DFT results

[transition-state theory on PBE0-D3(BJ)] gas-phase reaction Sn(NEtMe)4 + HF → SnF(NEtMe)3 + HNEtMe (remark: not checked against measurements; the reactants first form a complex; the barrier from the reactants' complex may be much higher): log10 of the pseudo-first-order rate coefficient (s⁻¹) at 300 °C under 100 Pa of the co-reactant = 6.7, log10 of the pseudo-first-order rate coefficient (s⁻¹) at 400 °C under 100 Pa of the co-reactant = 6.0
[PBE0-D3(BJ)//ωB97X-D3(BJ)] intermediate in the gas-phase exchange of ligands between In(CH₃)₃ and BH₃ to give InH(CH₃)₂ and BH₂CH₃, singlet state, old and new bonds both present (remark: not checked against measurements): enthalpy minus the summed enthalpies of the isolated reactants, all at 298 K = -132.7 kJ/mol
[ωB97M-V/C-PCM//B3LYP-D4] cleavage of the Ge–Te bond by H₃PO₄ in water for the GeH₂(OH)-TeGeH₃ cluster model of GeTe, 1 M etchant, +3 explicit H2O, direct reaction, no adduct formed (remark: this method missed its lab check; the change with temperature is unreliable; the vibrations don't confirm a saddle): log10 of the pseudo-first-order Eyring rate constant per bond in s⁻¹ at 80 °C and 1 mol/L etchant = -0.8, log10 of the pseudo-first-order Eyring rate constant per bond in s⁻¹ at 160 °C and 1 mol/L etchant = -0.4
[optB88-vdW//rev-vdW-DF2] SiCl₂F₂* → SiClF₂* + Cl* step on the Si-terminated PtSi(011) slab (axes b < a < c) (remark: not checked against measurements): reaction energy for separately adsorbed reactants and products = -1.29 eV
[DFT (PBEsol)] Hf₀.₅Zr₀.₅O₂ in the tetragonal P42/nmc structure with Sb replacing 12.5% of the cations, charge-balanced by vacancies on 3.12% of the O sites, zero stress, one Hf₁₄Zr₁₄Sb₄O₆₂ special quasirandom structure (SQS) (remark: the same calculation in r2SCAN+rVV10 missed its lab check; the tetragonal cell is distorted, and is tetragonal only on average): εr^S (static, mean) = 34.8, smallest eigenvalue of the static εr tensor at zero strain change = 25.4, intermediate principal static dielectric constant at constant strain = 35.8, highest principal component of the static clamped-strain permittivity = 43.2
[transition-state theory on r2SCAN+rVV10] bare Cu(111), reaction C4H10O3P* + H2 → BuPO3H2 + H* at a full inhibitor layer of butylphosphonic acid (bound by BuPO3H2 → PC4H10O3* + ½ H2; 5.4 per nm²), 1.48 nm² cell, gas at 10 Pa (remark: this method missed its lab check on layers' densities and losses; includes a rearrangement of the surface; other bonds change too; the saddle may be that of another motion; the top comes before the co-reactant splits): Arrhenius activation energy of the reaction from the adsorbed state at 250 °C = 0.97 eV, log10 of the pre-exponential factor for the reaction from the adsorbed state in s⁻¹ at 250 °C = 9.3, log10(k/s⁻¹) from the adsorbed state at 250 °C = -0.1
[RPBE on rescaled PBEsol geometries] cobalt metal (Co) (P6₃/mmc, No. 194), free-standing (0001) slab, 1.39 nm thick,, 7-monolayer film, J ∥ [112̄0], 300 K (remark: not checked against measurements): width-normalized ballistic conductance = 20.7 G₀/nm, ballistic conductance normalised to cross-sectional area = 1.13 ×10¹⁵ S/m², ratio of ballistic conductance per cross-sectional area to that of the bulk = 1.06, fraction of bulk conductivity at the same constant scattering time = 1.09, relative contribution of the majority spin channel to the total ballistic conductance = 45 %
[HSE06 hybrid DFT] indium gallium zinc oxide (InGaZnO₄) (P2/m, No. 10), F incorporated on the O sublattice adjacent to Li incorporated on the Zn sublattice (F_O–Li_Zn), Ga and Zn ordered in rows, charge +2, spin 1, on the O site with 3 In and 1 Zn at a mean 2.12 Å, about C1 symmetry, nucleus: O with 1 Ga at 1.91 Å, 1 Li at 1.96 Å and 1 Zn at 2.03 Å, with the most spin, mean of 2 alike: p-orbital spin population in the atom's PAW sphere = 0.670 electrons
[rev-vdW-DF2] c-CH₂CH₂CH₂CH₂CH₂/Ni(111): largest C-C bond length inside the adsorbate = 1.55 Å
[r2SCAN+rVV10] substrate-free (2̄01) film of beta-Ga₂O₃ (C2/m) made up of 6 cationic layers, indexing cell 12.2 × 3.0 × 5.8 Å, biaxial strain: -2%, adsorbates: none (remark: not checked against measurements): mean surface M–(μ_3-O) bond distance = 1.87 Å, mean QTAIM charge of surface O with 3 nearest-neighbour cations = -1.26 e, mean surface M–(μ_4-O) bond distance = 2.03 Å, mean QTAIM charge of surface O with 4 nearest-neighbour cations = -1.31 e
[DD-r2SCAN] α-quartz silicon dioxide (P3₂21, No. 154), B incorporated on the Si sublattice adjacent to C incorporated on the O sublattice (B_Si–C_O), most stable geometry for each charge state (remark: the supercell may bias an open shell's anisotropy; not checked against measurements): slope of the defect formation energy versus biaxial strain in the (001) plane (tensile positive) for charge state 0 = 146 meV/%, strain sensitivity of the defect formation energy under [100] uniaxial tensile stress, signed minimum over orientations (q = 0) = 25 meV/%, strain sensitivity of the defect formation energy under [100] uniaxial tensile stress, signed maximum over orientations (q = 0) = 137 meV/%
[r2SCAN+rVV10] isolated slab with 8 metal-atom layers built from bulk P21/c HfO₂ in the (110) orientation, in-plane lattice: relaxed, reference area: as cut, surfaces: bare (remark: not checked against measurements): mean surface M–(μ_2-O) bond distance = 1.98 Å, mean QTAIM charge of surface O with 2 nearest-neighbour cations = -1.25 e, mean surface M–(μ_3-O) bond distance = 2.10 Å, mean QTAIM charge of surface O with 3 nearest-neighbour cations = -1.31 e
[scalar-relativistic CCSD(T)] an isolated pair of neutral N and S atoms, lowest electronic state found, head-on collision, by centre-of-mass energy (remark: not checked against measurements): distance of closest approach r0 at E = 1000 eV = 0.3175 Å, distance of closest approach r0 at E = 3000 eV = 0.1875 Å
[RPBE on rescaled r2SCAN geometries] Au (Fm-3m), free-standing 3.06 nm thick (110) film, 21 atomic layers: density of states at the Fermi level = 0.315 states/(eV atom)
[r2SCAN+rVV10] fluorosilicate glass (SiOF) with 7% F (modelled as Si36F8O68), reaction Si-O + HCl → Si-Cl + H-O of one molecule with one Si-O bond, at one 1.62 Å bond picked for a low transition state, with the attacked Si bonded to 4 O, and the leaving O to 2 Si at an angle of 131° to the bond (remark: this method missed its lab check on reaction energies; the glass is a bond-switching model): E(product) − E(empty glass) − E(free molecule) = 0.68 eV
[LAK ΔSCF on r2SCAN geometries] amorphous Al₂O₃ sandwiched between TiN(001) electrodes, Ti atom (bonded to 6 N at 2.09 to 2.12 Å; 4.2 Å into the electrode from the electrode's outer plane) in a stack (remark: atoms' shifts narrowly missed their lab check; one small model of the interface; the stack has a lower, rebuilt form): Ti 2p3/2 BE (vs. EF, calibrated to one measured line) = 455.06 eV, Ti 2p binding energy shift relative to the average peak position in the electrode interior = 0.00 eV
[r2SCAN-D4//ωB97X-D3(BJ)] electron-attachment-induced dissociation of gaseous MoCl into Cl⁻ and a neutral molybdenum atom (remark: not checked against measurements): thermochemical threshold at 0 K = 0.20 eV
[r2SCAN meta-GGA] HfO₂:Dy (Pca2₁, 18.8% cation-site substitution, 4.69% of O sites vacant for charge balance), fully relaxed, one Hf₂₆Dy₆O₆₁ special quasirandom structure (SQS), single-domain, x_1 along the long axis and x_3 along P, with P referenced to fluorite (remark: not checked against measurements; the polar phase is strongly distorted): piezoelectric strain coefficient d33 = -0.6 pm/V, piezoelectric strain coefficient d31 = 0.5 pm/V, piezoelectric strain coefficient d32 = -0.7 pm/V, piezoelectric strain coefficient d15 = 3.7 pm/V, piezoelectric strain coefficient d24 = 8.7 pm/V, effective d33,f of a film clamped by its substrate, along c = -0.57 pm/V
[HSE06 hybrid DFT] Si2ON2 (Cmc21), H on O's site, with the pure elements as reservoirs (remark: not checked against measurements): defect formation enthalpy with the Fermi energy at midgap = 6.36 eV, q minimizing the formation energy E_f(q) at EF = Eg/2 above the VBM = 1 e, ΔEf(q = +1) with the Fermi energy at the VBM = 3.06 eV, ΔEf(q = -1) with the Fermi energy at the VBM = 10.55 eV
[ωB97M-V//ωB97X-D3(BJ)] gas-phase dissociation PdMe2⁻ → PdMe⁻ + CH3 (remark: not checked against measurements): dissociation energy at 0 K = 1.98 eV
[ωB97M-V/C-PCM//B3LYP-D4] aqueous cleavage of the Si-H bond of Si(OH)-H on an edge of a ten-atom cage cut from silicon and capped with H, as on a (100) face (a cluster model of silicon) by HF2⁻, explicit solvation by 3 further H2O, 1 mol dm⁻³ etchant, by an associative mechanism (remark: this method missed its lab check): Gibbs free energy of association of the separated reactants into the reactant complex at 25 °C = 24.8 kJ/mol, ΔG(separated reactants → TS1) for Si-F formation with 2 H transfers at 25 °C = 52.4 kJ/mol, ΔGIM relative to the sum of the isolated reactants (adduct intermediate, T = 25 °C) = 37.1 kJ/mol, Gibbs energy ΔG of the second TS (silicon–hydrogen bond cleavage and 2 hydrogen transfers) relative to the separate reactants at 25 °C = 87.1 kJ/mol, Gibbs free energy of the product complex relative to the separated reactants at 25 °C = -60.8 kJ/mol
[r2SCAN meta-GGA] RuAl (Pm-3m), Mg migration by the vacancy mechanism, on Al's site, paired with a vacancy of Al (remark: not checked against measurements; a structure wasn't relaxed in its final electronic state; the vacancy wasn't relaxed in its final electronic state): solute–vacancy binding energy (positive = attractive) = 0.24 eV
[DFT (PBEsol)] hydroxylated α-Al₂O₃(0001) surface with 15.3 bridging OH groups per nm², band of the Al-O stretch of OH bonded to two Al and Hf (mixed with the motion of the slab's own bonds; bend of OH bonded to two Al; the lower in wavenumber of 2 such; one mode per cell) at the reacting site after the step O-H* + O-HfCl3* → (O)2HfCl2* + HCl (earlier: HfCl4 binds at O-H and loses Cl as HCl), in-plane cell area of 1.4 nm² (remark: not checked against measurements; the product may have lower forms; less sure, as it couples to atoms that were held): absolute IR intensity A per cell (E-field perpendicular to the surface) = 28 km/mol
[PBE0-D3(BJ)/SMD//B3LYP-D4] the aqueous oxidation of the Si-Si bond of SiH(GeH3)(SiH3)-SiH3 (a cluster model of SiGe) by HO2⁻, 3 further explicit waters, etchant at 1 mol/L, multistep oxidation (remark: this method missed its lab check; the change with temperature is unreliable): log10 of the pseudo-first-order Eyring rate constant per bond in s⁻¹ at 80 °C and 1 mol/L etchant = 5.0
[harmonic transition-state theory on rev-vdW-DF2] elementary step Ti(CH₃)Cl₃* + SiH₃* → Ti(CH₃)Cl₂* + SiH₃Cl* on Si-terminated C54-TiSi₂(111) (remark: this method missed its lab check on barriers): log10 of the forward rate constant in s⁻¹ at 200 °C, per site at unit coverages = 1.6, log10 of the forward rate constant in s⁻¹ at 300 °C, per site at unit coverages = 3.6, log10 of the forward rate constant in s⁻¹ at 400 °C, per site at unit coverages = 5.0
[r2SCAN+rVV10] P21/c HfO₂ with 6.25% of the cations replaced by Ni, charge-balanced by O vacancies at 3.12% site concentration, zero stress, one Hf₃₀Ni₂O₆₂ special quasirandom structure (SQS): εr^S (static, mean) = 16.5, smallest eigenvalue of the static εr tensor at zero strain change = 13.9, intermediate principal static dielectric constant at constant strain = 17.3, highest principal component of the static clamped-strain permittivity = 18.4
[r2SCAN meta-GGA] wurtzite zinc(II) oxide, Cu incorporated on the Zn sublattice adjacent to a H interstitial (Cu_Zn–Hᵢ), most stable geometry for each charge state (remark: not checked against measurements): trace of the relaxation volume tensor for q = +1, EF at the VBM = 8.0 Å3, relaxation volume in charge state +1 with the Fermi level at the conduction band minimum = 9.6 Å3, dE_f/dε_∥ ((001) biaxial strain, tension positive, charge state +1, EF = E_VBM) = -140 meV/%, dE_f/dε for uniaxial stress ∥ [100] (ε > 0 in tension, q = +1, EF = E_VBM, min. over orientations) = -37 meV/%, max. dE_f/dε over orientations (uniaxial stress ∥ [100], tensile ε > 0, q = +1, EF = E_VBM) = -37 meV/%
[r2SCAN+rVV10//rev-vdW-DF2] star-C4 adsorbed on Si-terminated NiSi2(111), star-C4: three bare carbon atoms around a fourth (remark: the same calculation in rev-vdW-DF2 missed its lab check; the surface itself rearranges): formation energy w.r.t. CH₄(g) + H₂(g) = 11.58 eV
[HSE06 hybrid DFT] vacant O site near the boundary between non-crystalline HfO₂ and non-crystalline InGaZn₄O₇, mixed Ga/Zn coordination (1 Ga, 3 Zn), 2.9 Å inside a-InGaZn₄O₇ from interface 2 (remark: one site in one model): total spin moment in charge state +1 = 1 Bohr magnetons, nearest Zn–Zn spacing across the vacancy for q = +1 = 2.94 Å, largest Hirshfeld-projected spin on any one atom, an Zn atom, charge state +1 = 0.29 Bohr magnetons
[G0W0@r2SCAN + r2SCAN relaxation energies] wurtzite aluminium nitride, B incorporated on the N sublattice (B_N) (remark: an unsure finite-size correction; the host's gap may be too narrow; not converged with the cell's size; not checked against measurements): ε(+4/+3) − Ev = 1.49 eV
[scalar-relativistic r2SCAN] an isolated pair of neutral P and Br atoms, lowest electronic state found, spin-unrestricted: ⟨S²⟩ value at R = 0.2 Å = 0.00, ⟨S²⟩ value at R = 0.25 Å = 6.00, ⟨S²⟩ value at R = 0.3 Å = 6.01, ⟨S²⟩ value at R = 0.35 Å = 6.01, ⟨S²⟩ value at R = 0.4 Å = 6.01, ⟨S²⟩ value at R = 0.45 Å = 6.01
[RPBE//rev-vdW-DF2] the reaction RhF6(g) + 2 NH3(g) → Rh(s) + N2(g) + 6 HF(g) (remark: this method missed its lab check, putting depositions too far uphill): electronic energy change of the reaction, ΔE = -5.74 eV, reaction free energy at 200 °C with each gas at 1 bar = -8.65 eV, reaction free energy at 300 °C with each gas at 1 bar = -9.20 eV, reaction free energy at 400 °C with each gas at 1 bar = -9.76 eV